Calculated properties

According to r2SCAN, from the Fermi surface, Hf5H3 (R-3m, No. 166) has an average Drude plasma frequency of 3.35 eV.
According to r²SCAN, Sc2CO (R-3m, No. 166) has a calculated band-gap energy of 0.00 eV.